First-principles data

Formula; System; Theory; Remark; Quadrupole coupling C_Q of ¹⁷O [MHz]; Field-gradient asymmetry η
low-density a-InGaZnO₄ (ρ = 5.24 g/cm³); "O atom (bonded to 1 In, 1 Ga and 1 Zn; 2.87 Å from the defect) at an O vacancy (charge 0; the missing O was bonded to 2 In, 1 Ga and 1 Zn; nearest metals Ga at 1.6 Å, Zn at 1.7 Å, In at 2.5 Å, In at 3.2 Å and Ga at 3.8 Å)"; r²SCAN; "such values missed their lab check; a learned potential made the glass"; 5.19; 0.41